At the PBEsol level, Si: silicon with 1 N and 2 O added, and 2 Si removed, in charge state −1, structure 30a18e shows an E_rel (start = 0) of -0.42 eV.